DFT results

With DD-PBE0 on HSE06 geometries, we obtain for Sc on Si's site next to Ti on Si's site in 4H-SiC in P63mc (4H polytype, charge 0, spin 1/2, on the quasi-cubic site of Si and the quasi-cubic site of Si, about C1 symmetry, nucleus: Sc with 4 C at 2.08 to 2.17 Å, part of the defect, 2.17 Å from the atom with the most spin) a net spin on the atom (in its Voronoi cell) of 0.098 electrons.

Calculations on Si on Ga's site next to a vacancy of As in zinc-blende GaAs in F-43m (charge +1, spin 1/2, about Cs symmetry, nucleus: Ga with 3 As at 2.49 to 2.59 Å, 3.73 Å from the atom with the most spin, mean of 2 alike) with HSE (remark: this charge is never the stable one) yield a net spin on the atom (in its Voronoi cell) of 0.047 electrons, a net s spin on the atom (in its PAW sphere) of 0.017 electrons, a net p spin on the atom (in its PAW sphere) of 0.016 electrons and a net d spin on the atom (in its PAW sphere) of 0.004 electrons.

Calculations on Si on Hf's site next to a vacancy of Hf in HfSiO4 in I41/amd (charge 0, spin 1, about C1 symmetry, nucleus: Hf with 8 O at 1.99 to 2.37 Å, 2.37 Å from the atom with the most spin) with r2SCAN on HSE06 geometries yield a net spin on the atom (in its Voronoi cell) of -0.009 electrons.

Calculations on Mg_{Si}-Mg_{Si} in α-quartz silicon dioxide in P3221 (charge -1, spin 1/2, about C1 symmetry, nucleus: Si with 4 O at 1.56 to 1.64 Å, 3.88 Å from the atom with the most spin) with HSE yield a net spin on the atom (in its Voronoi cell) of 0.002 electrons, a net p spin on the atom (in its PAW sphere) of 0.001 electrons and a net d spin on the atom (in its PAW sphere) of 0.001 electrons.

Calculations on Mg_{Hf}-Ta_{Hf} in orthorhombic hafnium dioxide (HfO2) in Pca21 (charge 0, spin 1/2, about C1 symmetry, nucleus: Hf with 7 O at 2.02 to 2.26 Å, 2.24 Å from the atom with the most spin) with DD-PBE0 on HSE06 geometries (remark: this charge is never the stable one; the electron may be partly the host's own) yield a net spin on the atom (in its Voronoi cell) of -0.010 electrons.

With r2SCAN on HSE06 geometries, we obtain for Hf_{Al}-N_{O} in corundum (aluminium oxide) (charge +1, spin 1/2, about C1 symmetry, nucleus: Hf with 5 O at 1.97 to 2.14 Å and 1 N at 2.16 Å, part of the defect, 2.16 Å from the atom with the most spin) a net spin on the atom (in its Voronoi cell) of 0.013 electrons.

With r2SCAN on HSE06 geometries, we obtain for the Y_{Zr} defect in ordered Hf0.5Zr0.5O2 in Pc (polar orthorhombic phase, Hf and Zr in alternate (001) planes, charge 0, spin 1/2, about C1 symmetry, nucleus: Hf with 7 O at 2.05 to 2.21 Å, 2.16 Å from the atom with the most spin) (remark: a lower, rearranged state exists) a net spin on the atom (in its Voronoi cell) of -0.016 electrons.

With HSE, we obtain for S_{Si}-S_{Si} in diamond cubic elemental silicon (charge +1, spin 1/2, about D3d symmetry, nucleus: Si with 4 Si at 2.35 to 2.37 Å, 3.8 Å from the atom with the most spin, mean of 12 alike) (remark: probably depends on the cell's size; sensitive to the k-mesh) a net spin on the atom (in its Voronoi cell) of 0.008 electrons, a net s spin on the atom (in its PAW sphere) of 0.001 electrons and a net p spin on the atom (in its PAW sphere) of 0.001 electrons.

With HSE, we obtain for As_{N}-Mn_{Ga} in wurtzite gallium(III) nitride in P63mc (charge +1, spin 3/2, about Cs symmetry, nucleus: Ga with 4 N at 1.93 to 1.95 Å, 3.29 Å from the atom with the most spin, mean of 2 alike) a net spin on the atom (in its Voronoi cell) of 0.011 electrons, a net s spin on the atom (in its PAW sphere) of 0.004 electrons, a net p spin on the atom (in its PAW sphere) of 0.006 electrons and a net d spin on the atom (in its PAW sphere) of 0.002 electrons.

Calculations on Si_{In}-H_{i} in zinc-blende indium(III) phosphide (charge +1, spin 1/2, about C3v symmetry, nucleus: Si with 1 H at 1.75 Å and 3 P at 2.27 Å, part of the defect, 3.33 Å from the atom with the most spin) with HSE (remark: this charge is never the stable one) yield a net spin on the atom (in its Voronoi cell) of 0.248 electrons, a net s spin on the atom (in its PAW sphere) of 0.043 electrons, a net p spin on the atom (in its PAW sphere) of 0.135 electrons and a net d spin on the atom (in its PAW sphere) of 0.001 electrons.

Calculations on Zr_{La}-Va_{O} in hexagonal lanthanum(III) oxide (charge +2, spin 1/2, on the O site with 4 La at a mean 2.39 Å, about C3v symmetry, nucleus: La with 7 O at 2.35 to 2.93 Å, 3.82 Å from the atom with the most spin, mean of 6 alike) with HSE yield a net spin on the atom (in its Voronoi cell) of 0.002 electrons and a net d spin on the atom (in its PAW sphere) of 0.001 electrons.

Calculations on the Cu_{Y} defect in cubic yttrium(III) oxide in Ia-3 (charge -1, spin 1/2, on the Y site with 6 O at a mean 2.28 Å, about C1 symmetry, nucleus: Y with 6 O at 2.24 to 2.37 Å, 4.06 Å from the atom with the most spin) with PBEsol on HSE06 geometries yield a net spin on the atom (in its Voronoi cell) of 0.004 electrons.

Calculations on Rh on Ti's site in rutile TiO2 in P42/mnm (charge 0, spin 1/2, about C2h symmetry, nucleus: Ti with 6 O at 1.92 to 1.99 Å, 3.58 Å from the atom with the most spin, mean of 4 alike) with PBEsol on HSE06 geometries yield a net spin on the atom (in its Voronoi cell) of 0.005 electrons.

With PBEsol on HSE06 geometries, we obtain for the Pt_{Ga} defect in cubic gallium(III) phosphide (charge -2, spin 1/2, about Cs symmetry, nucleus: P with 4 Ga at 2.35 to 2.38 Å, 5.88 Å from the atom with the most spin) a net spin on the atom (in its Voronoi cell) of 0.013 electrons.

Calculations on Sc on Al's site next to Ti on Al's site in wurtzite AlN in P63mc (charge 0, spin 1/2, about Cs symmetry, nucleus: Al with 4 N at 1.88 to 1.91 Å, 2.98 Å from the atom with the most spin, mean of 2 alike) with PBEsol on HSE06 geometries yield a net spin on the atom (in its Voronoi cell) of 0.005 electrons.

With HSE, we obtain for Al_{Zr}-Cl_{O} in monoclinic zirconium oxide in P21/c (charge -1, spin 1/2, on the O site with 3 Zr at a mean 2.09 Å, about C1 symmetry, nucleus: Zr with 7 O at 2.07 to 2.27 Å, 3.19 Å from the atom with the most spin) a net spin on the atom (in its Voronoi cell) of 0.176 electrons, a net s spin on the atom (in its PAW sphere) of 0.013 electrons, a net p spin on the atom (in its PAW sphere) of 0.001 electrons, a net d spin on the atom (in its PAW sphere) of 0.122 electrons and a net f spin on the atom (in its PAW sphere) of 0.001 electrons.

With r2SCAN on HSE06 geometries, we obtain for Mo on C's site in C in Fd-3m (charge -1, spin 1/2, about D2d symmetry, nucleus: C with 4 C at 1.54 to 1.56 Å, 2.96 Å from the atom with the most spin, mean of 4 alike) a net spin on the atom (in its Voronoi cell) of 0.003 electrons.